First-principles data

When a surface Si atom (bonded to 3 O, and to C of the adsorbate; 1.4 Å below the adsorbate-free surface's top heavy atom) beside reacted AlEt3 (split into C4H10Al (on O) and C2H5 (on Si)) on dried amorphous SiO₂ surface with strained, exposed Si and a free OH density of 1.4 nm⁻² (at a coverage of 0.69/nm²) is calculated with r2SCAN on r2SCAN+rVV10 geometries (remark: one small patch, and a learned potential made the glass; the surface is metastable, as it has a lower form; other products may be lower), the Bader charge of Si (ground state) is 3.12 e and the Bader charge of Si (with the core hole, counting its charge) is 3.00 e.
We ran r2SCAN on r2SCAN+rVV10 geometries on a surface Si atom (bonded to 3 Si, and to N of the adsorbate; 0.2 Å below the adsorbate-free surface's top heavy atom) beside intact adsorbed Sn(NMe2)4 on Si(100)-p(2×2) (clean, buckled dimers) (at a coverage of 0.85/nm²) (remark: at best metastable, as a reacted form is lower) and found that its Bader charge of Si (ground state) is 0.38 e and its Bader charge of Si (with the core hole, counting its charge) is -0.48 e.